## amorphous oxide of Ga and Zn in the atomic ratio 5:1, Ga atom (bonded to 4 O; 2.50 Å from the defect) at an O vacancy holding two H (charge +2; as one H on metal and a hydroxyl; the missing O was bonded to 2 Ga and 1 Zn; nearest metals Ga at 1.8 Å, Ga at 2.1 Å, Zn at 2.5 Å, Ga at 2.9 Å and Ga at 3.1 Å)
DFT (r2SCAN) results
remark: such values missed their lab check; a learned potential made the glass
quadrupole coupling C_Q of ⁷¹Ga: -21.6 MHz
field-gradient asymmetry η: 0.30

## SiO2 (amorphous, free surface OH: 1.4 nm⁻²), etch step (*O)3Si(OH) + HF(g) + HF(g) → (*O)3SiF + HF(g) + H2O(g) (HF replacing OH, with a second HF as the proton's relay), at the Si atom initially coordinated to four O atoms at 1.62, 1.64, 1.64 and 1.66 Å, breaking the 1.62 Å bond, 1.45 nm² supercell
HSE06-D3(BJ)//r2SCAN+rVV10 results
remark: r2SCAN+rVV10 missed its lab check on barriers; one patch of a glass that a learned potential made; one site of one small amorphous model; other bonds change too; the surface is metastable, as it has a lower form
activation barrier (from the adsorbed state): 1.03 eV